Si3CN4 (Pm, No. 6) / RPA@r2SCAN / E_mix (ref. CN and SiN, both Pnnm): 183.9 meV atom⁻¹